According to r2SCAN, substitutional Ga on the Pt site (Ga_Pt) in rhombohedral Sr4Pt2Au (R-3m) (with 12.5% gallium) has a lattice parameter a of 5.262 angstrom, a cell length c of 25.93 angstrom, an avg. dopant–NN distance (8 neighbors) of 3.295 angstrom and a relative change in mean atomic volume of 1.502 %. According to HSE06, substitutional Cd on the Mn site (Cd_Mn) (4-fold site) in tetragonal CuMn5S8 (I-4m2) (on 1 of 10 sublattice sites) has a DOS near EF (about ±0.4 eV) of 0.276 states/eV per atom, a spin polarization around the Fermi energy of 98.99 %, a net spin magnetization integrated over the cell of 25 μB and a max. atomic spin moment ms of 3.988 μB. According to HSE06, a neutral vanadium-on-In antisite defect in cubic V6MnIn (Pm-3) (supercell of 32 atoms) has a DOS near EF (about ±0.4 eV) of 0.667 states/eV per atom. At the mBEEF level, the (100) surface plane of tetragonal In2GaAsSb2 (I-4m2) (film thickness 8.8 Å) shows an electron affinity (EA) of 4.13 eV. According to r2SCAN+D3(BJ)-ATM, tetragonal Ag3Cu (P4/nmm) has a V/N of 15.6 Å³/atom. At the HISS level, the (010) surface plane of orthorhombic AgCu5 (Amm2) (film thickness 5.3 Å) (remark: doubtful) shows a DOS near EF (about ±0.2 eV) of 0.323 states/eV per atom. At the SevenNet-l3i5 (machine-learned potential) level, ZrCu3 (P63/mmc) shows an E_f of -0.08 eV/atom. According to r2SCAN, a (110) film of VIrCuGa (about 10 Å thick, with Au for the outermost Cu) (remark: doubtful: a missing or small moment may come from starting with too little spin, or none) has a DOS near EF (about ±0.2 eV) of 0.730 states/eV per atom.